Simulation summary

compound; symmetry; case; method; transition level above valence band (+1/0) [eV]; transition level below conduction band (+1/0) [eV]
ZnSn2O5; Cmcm; Cl on O's site, site 4c at 0 0.78 0.25; r²SCAN with HSE06 band edges; 2.72; 0.02